First-principles data

* vacancy on the Si site near the interface of the HfO2/SiO2 layers on Si(110), interface 1: upper (110) face of Si next to SiO2, distance into Si: 6.5 Å, site coordination: 4 Si: HSE06 (remark: one site in one model; a broken-symmetry spin state) net spin magnetic moment in charge state 0 0.00 μ_B, d_min(Si–Si) across the vacancy, q = 0 2.67 Å, Hirshfeld spin on the main spin-bearing atom, Si, q = 0 -0.40 μ_B
* amorphous In-Ga oxide (In:Ga = 1:2), O atom (bonded to 1 In and 2 Ga; 3.08 Å from the defect) at an O vacancy holding one H (charge +1; as H on metal; the missing O was bonded to 2 Ga; nearest metals Ga at 1.8 Å, Ga at 2.0 Å, Ga at 2.7 Å, In at 3.3 Å and In at 3.6 Å): LAK on r2SCAN geometries (remark: such values missed their lab check; a learned potential made the glass) C_Q (e²qQ/h) of ¹⁷O 4.98 MHz
* SiO2(101)-supported In_6 (α-cristobalite phase, 2.4 –OSiMe3 and 2.4 –OH per nm² of surface), putative global minimum, unreacted with the surface: rev-vdW-DF2 (remark: the same calculation in r2SCAN+rVV10 missed its lab check; an atom lies within the surface; may include a change of the surface itself; includes the cost of raising sunken adatoms to the surface; rests on an intact structure that is metastable against reacting with the surface) E_detach (one atom to an isolated adatom) 1.74 eV
* a free-standing (100) film of 6 cation layers cut from polar orthorhombic (Pca21) HfO2, polar axis c, with 1 × (3 O replaced by 2 N) on each face per 25 Å² cell: HSE06 on r2SCAN+rVV10 geometries (remark: not checked against measurements; the bare film is only metastable) energy of the substituted film plus released H2O minus that of the bare film plus consumed NH3, per 3 O replaced by 2 N 4.879 eV, Δ(E_vac − E_VBM) relative to the bare film (bulk VBM, mean of the two faces) 0.20 eV
* diamond-cubic Ge [Fd-3m], C on Ge's site next to C on Ge's site, net spin 0 μB at charge -2 and 1 μB at charge -3, in a metastable form at charge -2: r²SCAN (remark: a lower electronic state was found; the pair isn't bound at some charges; such barriers missed their lab check, and real ones can be far lower) ΔEb for electron capture, q = -2 (classical, from potential energy curves along the configuration coordinate) 0.02 eV, Marcus activation energy for electron capture by the defect in charge state -2 0.02 eV
* polar orthorhombic (Pca21) Hf0.5Zr0.5O2 with Al on 6.25% of the cation sites, Ti on 3.12% of the cation sites and compensating vacancies on 1.56% of the O sites, stress-free, one quasi-random Zr15Hf14Al2TiO63 cell, single domain, axis 1 the long one and 3 along the polarization as counted from fluorite: HSE06 (remark: not checked against measurements) C44 74 GPa, C55 42 GPa, C66 93 GPa
* amorphous In-Ga-Zn-O (In:Ga:Zn = 4:1:1), O atom (bonded to 4 In at 2.15 to 2.28 Å), pristine, quenched model 6: HSE06 on r2SCAN geometries (remark: such values missed their lab check; a learned potential made the glass) C_Q (e²qQ/h) of ¹⁷O -4.59 MHz
* gaseous TeEtCl, name: chloro(ethyl)tellurium: binary-encounter-Bethe (BEB) theory on G0W0 levels//ωB97X-D3(BJ) (remark: not checked against measurements) σ_ion (total, electron impact, 70 eV) 15.1 Å², σ_ion (total, electron impact, 100 eV) 14.1 Å², σ_ion (total, electron impact, 200 eV) 10.6 Å², σ_ion (total, electron impact, 500 eV) 5.98 Å², σ_ion (total, electron impact, 1000 eV) 3.56 Å²